Within HISS, interstitial W in alpha-Al2O3 [R-3c] (net spin 1 μB at charge +3 and 2 μB at charge +2, in a metastable form at charge +3) (remark: one charge is never the lowest (negative U); the same atoms are lower as another defect; such values missed their lab check) is found to have a structural relaxation energy of the q = +3 state from the atomic positions of the q = +2 state of 1.18 eV, a S (q = +3, from the q = +2 geometry) of 13, an effective vibrational energy ħΩ of the charge +3 state along the +3/+2 configuration coordinate of 83 meV, a structural relaxation energy of the q = +2 state from the atomic positions of the q = +3 state of 1.20 eV, a S (q = +2, from the q = +3 geometry) of 13 and an effective vibrational energy ħΩ of the charge +2 state along the +3/+2 configuration coordinate of 83 meV.

The Pd_P defect in molybdenum phosphide [No. 187] (chemical-potential range limited by precipitation of the pure elements or by vacancies forming spontaneously, without other compounds as competing phases) was studied in optB86b-vdW on r²SCAN geometries (remark: not checked against measurements), where its Pd impurity formation energy in the Mo-rich limit, referenced to bulk Pd equals 1.71 eV and its Pd impurity formation energy in the P-rich limit, referenced to bulk Pd equals 3.09 eV.

Within rev-vdW-DF2, a supported Rh6 cluster on low-cristobalite SiO2(101) covered with OSiMe3 at 2.4 groups/nm² and OH at 2.4 groups/nm² (minimum-energy configuration found, non-reacted with the surface) (remark: the same calculation in r2SCAN+rVV10 missed its lab check; may include a change of the surface itself; an atom lies within the surface; includes a change of depth between the clusters; rests on an intact structure that is metastable against reacting with the surface; a cluster reacted with the surface in this method; the flat form isn't level) is found to have a fragmentation energy, N → 4 + 2 atoms, both fragments adsorbed of 2.98 eV.

The Se_Si–B_Si pair in silicon (charge 0, spin 1/2, about Cs symmetry, nucleus: Si with 3 Si at 2.34 to 2.35 Å and 1 Se at 2.53 Å, with the most spin, mean of 2 alike) was studied in r²SCAN on HSE06 geometries (remark: probably depends on the cell's size; the isotropic part lacks core polarization), where its Si-29 contact hyperfine constant equals -33.5 MHz and its axial component b of the ²⁹Si hyperfine tensor (A∥ = a + 2b) equals -11.9 MHz.

The Si_C–Sc_Si pair in 4H-silicon carbide (most stable geometry for each charge state) was studied in HSE06 hybrid DFT (remark: not checked against measurements), where its change in defect formation energy at -2% biaxial strain in the (001) plane for charge state +1, with the Fermi level at the VBM equals 803 meV and its change in defect formation energy at -1% strain under uniaxial stress along [100] for charge state +1, most favorable orientation, Fermi level at the VBM equals 79 meV.

Within r²SCAN+rVV10, (0001)-oriented wurtzite-type Zn0.67Mg0.33O between Zr-terminated ZrB2(0001) electrodes at zero bias (8 cation planes, zigzag-chain ordered alloy of the minority cation, AlB2-type ZrB2 clamped to the film's in-plane lattice parameter, single-domain film) (remark: not checked against measurements) is found to have a minimum in-plane principal strain applied to the electrode to match the film (positive for tension) of 2.3 % and a major principal strain imposed on the electrode to fit the film (positive in tension) of 2.3 %.

Within rev-vdW-DF2, the elementary step SiH3Cl* → SiH2Cl* + H* on the Si termination of NbSi2(10-12) at 6.5 nm⁻² Br precoverage (cell cross-section 1.53 nm^2) (remark: this method missed its lab check on clean surfaces' barriers; the surface itself rearranges; the layer rearranges into a higher form than its reference, and a lower one may exist; getting through the layer probably has a higher barrier; it binds differently on the clean surface) is found to have a coverage-induced shift of the transition-state energy from its clean-surface value, both relative to the gas phase of 1.40 eV.

Interstitial P in zinc-blende InP [F-43m] (net spin 0 μB at charge +3 and 1 μB at charge +2) was studied in DD-r²SCAN (remark: one charge is never the lowest (negative U); one vibration describes it poorly; such values missed their lab check), where its S (q = +3, from the q = +2 geometry) equals 27, its effective vibrational energy ħΩ of the charge +3 state along the +3/+2 configuration coordinate equals 21 meV, its S (q = +2, from the q = +3 geometry) equals 43, its effective vibrational energy ħΩ of the charge +2 state along the +3/+2 configuration coordinate equals 17 meV and its 0 K emission peak width (FWHM) for capture of a CBM electron by the +3 charge state equals 0.19 eV.

Within r2SCAN meta-GGA, an O atom (bonded to 2 In and 2 Zn; 2.87 Å from the defect) at an O vacancy (charge +2; the missing O was bonded to 4 In; nearest metals In at 2.3 Å, In at 2.4 Å, In at 2.4 Å, Zn at 2.8 Å and In at 3.3 Å) in amorphous In-Ga-Zn oxide (In:Ga:Zn = 1:1:2) (remark: not checked against measurements; a learned potential made the glass; includes a lasting rearrangement of the glass; without the cell's charged background, about 0.2 eV higher per unit of positive charge; with the core hole its sign may differ) is found to have an initial-state contribution to the O 1s binding energy shift from the average over O atoms in the defect-free film of 0.30 eV and an initial-state contribution to the O 1s binding energy shift, referenced to the same atom with no defect present of -0.19 eV.

The Vac_O–C_O pair in m-hafnium dioxide (at O sites with 4 Hf neighbors (average 2.20 Å) and 3 Hf neighbors (average 2.08 Å), spin moment 0 μB in the +2 charge state and 1 μB in the +1 charge state, with the +1 charge state in a metastable structure) was studied in r2SCAN meta-GGA (remark: it has rearranged away from the named sites; one charge is never the lowest (negative U)), where its ΔQ (+2/+1) equals 5.06 amu^½ Å and its maximum atomic displacement between charge states +2 and +1 equals 0.67 Å.

Within DD-PBE0 on HSE06 geometries, the Si_Zr–Cl_O pair in m-zirconium oxide (charge 0, spin 1/2, on the O site with 3 Zr at a mean 2.09 Å, about C1 symmetry, nucleus: Zr with 7 O at 2.07 to 2.27 Å, 3.18 Å from the atom with the most spin) (remark: this charge is never the stable one) is found to have a local spin population from Voronoi analysis of 0.180 electrons.

a single Au atom adsorbed on monolayer 1T-SnS2 (no chemical reaction with the support) was studied in HSE06+D3(BJ)//r²SCAN+rVV10 (remark: the same calculation in r2SCAN+rVV10 missed its lab check; rests on an intact structure that is metastable against reacting with the surface), where its single-atom adsorption strength relative to the gas-phase atom (higher = more strongly bound) equals 1.32 eV.

N2H4* → 2 NH2* on Ir(111) with 1.9 EtCp/nm² preadsorbed (cell cross-section 1.61 nm^2) was studied in RPBE//rev-vdW-DF2, where its forward barrier Ea,fwd, referenced to the adsorbed reactant equals 0.50 eV and its transition-state energy relative to the separately adsorbed products equals 0.78 eV.

the wet-etch step in which aqueous HF2⁻ breaks the Si-O bond of the SiO2 cluster model Si(OSiH3)F2-OSiH3 (1 further explicit water, etchant at 1 M, a competing associative pathway, the lowest found being a different one) was studied in ωB97M-V/C-PCM//B3LYP-D4 (remark: this method missed its lab check; with so few waters the barrier may be far off), where its activation free energy at 25 °C (largest rise from the reactants or any earlier minimum) equals 39.3 kJ/mol.

The reaction Al-O + H2O → Al-OH + H-O of one molecule with one Al-O bond in non-crystalline LaAlO3 (at one 1.76 Å bond picked for a low transition state and for a low product, with the attacked Al bonded to 4 O, and the leaving O to 2 Al and 1 La at angles of 95° and 121° to the bond) was studied in rev-vdW-DF2 on r²SCAN+rVV10 geometries (remark: not checked against measurements; a learned potential made the glass; other bonds change too; the search is unsure in glasses with a metal; the energy may include a settling of the glass), where its relative energy ΔE of the reactant complex (free gas + empty glass = 0) equals -0.13 eV.

Within r²SCAN+rVV10, the reaction Zr* + 4 F* + CO(g) → Zr vacancy + ZrF4(CO)(g) at a top Zr atom (originally bonded to 6 F) on amorphous ZrF4 (1.39 nm² cell) (remark: not checked against measurements; one site of one small amorphous model) is found to have an energy change of the overall reaction per etched atom of 2.63 eV.

Within HSE06 on r²SCAN+rVV10 geometries, vacancy-compensated Sc-doped Hf0.5Zr0.5O2 (monoclinic, P21/c) with 12.5% Sc on cation sites and 3.12% vacancies on O sites (εxx = εyy = -2% referred to the polar phase's (001) plane, this phase's own lowest-energy orientation, one SQS realization, Hf14Zr14Sc4O62) (remark: not checked against measurements; the polar phase is strongly distorted) is found to have a highest occupied state relative to that of the polar Pca2_1 film (anion alignment) of -0.16 eV and a CBM relative to the polar Pca21 film's CBM, anion-aligned of -0.36 eV.

Pd3Be [Cmcm] ((010) top surface, current in that plane and perpendicular to [100], single crystal with fully diffuse surfaces) was studied in r²SCAN + a Boltzmann size-effect model (remark: not checked against measurements; its bulk resistivity comes from a calculation that missed its lab check), where its 295 K resistivity of a square nanowire, 5 nm × 5 nm cross-section equals 37.5 μΩ-cm, its 295 K resistivity of a square nanowire, 10 nm × 10 nm cross-section equals 23.0 μΩ-cm and its 295 K resistivity of a square nanowire, 20 nm × 20 nm cross-section equals 15.4 μΩ-cm.

Within HSE06 on r²SCAN geometries, a Zn atom (bonded to 4 O; 3.99 Å from the defect) (the lower in coupling of 2 such) at an O vacancy with one H 3.0 Å away (charge -1; as H on metal; the missing O was bonded to 1 In and 3 Zn; the metals nearest to the vacant site are Zn at 1.4 Å, Zn at 1.5 Å, In at 2.1 Å, Zn at 2.5 Å and Zn at 3.2 Å) in amorphous In-Zn-O with In:Zn = 1:3 (remark: such values missed their lab check; a learned potential made the glass; it may ionize in a larger cell; metals trap two of the electrons, and in HSE06 such forms are almost never as stable as charge +1) is found to have a ⁶⁷Zn C_Q of -13.3 MHz.

a single Sb adatom on monolayer MoTe2 (unreacted with the surface) was studied in rev-vdW-DF2 (remark: the same calculation in r2SCAN+rVV10 missed its lab check), where its single-atom adsorption strength relative to the gas-phase atom (higher = more strongly bound) equals 0.57 eV.

cobalt aluminide [No. 221] (under equibiaxial tensile strain in the (110) plane, relaxed along the normal) was studied in r2SCAN meta-GGA (remark: run without spin, though a magnetic state lies lower at the highest stress), where its E_strain at 0.8% biaxial strain equals 1.8 meV/atom, its E_strain at 2% biaxial strain equals 11.5 meV/atom, its E_strain at 4% biaxial strain equals 43.4 meV/atom, its E_strain at 6% biaxial strain equals 91.7 meV/atom, its E_strain at 8% biaxial strain equals 152.3 meV/atom and its E_strain at 10% biaxial strain equals 222.1 meV/atom.

Within r²SCAN+rVV10//rev-vdW-DF2, the reaction AlCl3* → AlCl2* + Cl* on Al-terminated γ-TiAl(110) precovered with 8.8 Cl per nm² (1.37 nm² cell) (remark: the same calculation in rev-vdW-DF2 missed its lab check on clean surfaces' barriers; the layer has a lower arrangement that the search missed; the surface itself rearranges; the layer rearranges into a higher form than its reference, and a lower one may exist; the search may have missed a lower arrangement of the layer; may include a further rebuilding of the surface; the layer is metastable; only an estimate, as no saddle converged; the slab's lower magnetic state isn't used) is found to have an apparent activation energy relative to the gas-phase reactant of 0.14 eV and a coverage-induced shift of the transition-state energy from its clean-surface value, both relative to the gas phase of 1.99 eV.

Within r²SCAN on HSE06 geometries, La on Zr's site next to Sr on Hf's site in HfZrO4 [Pc] (polar orthorhombic phase, Hf and Zr in alternate (001) planes, charge 0, spin 1/2, about C1 symmetry, nucleus: O with 2 Zr at 2.06 to 2.13 Å and 1 Hf at 2.15 Å, 2.75 Å from the atom with the most spin) (remark: the defect's images may have set the spin's place) is found to have a quadrupolar coupling constant χ of oxygen-17 of 0.98 MHz and a local spin population from Voronoi analysis of 0.034 electrons.

H3PO4-mediated Ta–O bond scission in the Ta2O5 model cluster TaO(OH)2-OTaO(OH)2 in water (with 2 extra explicit water molecules and 1 M etchant, route where the new group first attaches to the metal) was studied in PBE0-D3(BJ)/SMD//B3LYP-D4 (remark: this method missed its lab check; includes the metal's uptake of water; the metal may hold too few waters; forms with a further bridge, which can be much lower, were left out), where its free energy of the pre-reaction complex with respect to the isolated reactants at 25 °C equals -54.6 kJ/mol, its ΔG_TS1 relative to the sum of the isolated reactants (Ta–O bond making, T = 25 °C) equals -45.4 kJ/mol, its Gibbs free energy of the first intermediate (bond intact, new non-water ligand on the metal) relative to the separated reactants at 25 °C equals -82.6 kJ/mol, its Gibbs free energy change ΔG on going from the separated reactants to the second TS (Ta–O bond formation) at 25 °C equals -78.8 kJ/mol, its ΔG(IM2) relative to isolated reactants (bond unbroken, new metal-bound group other than H₂O, T = 25 °C) equals -100.8 kJ/mol and its ΔG‡ for Ta-O bond cleavage via TS3 measured from the separated reactants at 25 °C equals -36.4 kJ/mol.